We ran r2SCAN+rVV10 on a surface Al atom (bonded to 3 O, and to Cl of the adsorbate; 0.6 Å above the adsorbate-free surface's top heavy atom; one of 3 alike) beside reacted PCl3 (split into P (on O) and 3 × Cl (on Al)) on pristine (0001) facet of α-phase Al$_2$O$_3$ (adsorbate coverage of 0.73 per nm²) (remark: other products may be lower) and found that its minimum Al–O bond length is 1.71 Å, its length of the longest aluminum–oxygen bond is 1.94 Å and its substrate–adsorbate bond distance d(Al–Cl) is 2.10 Å.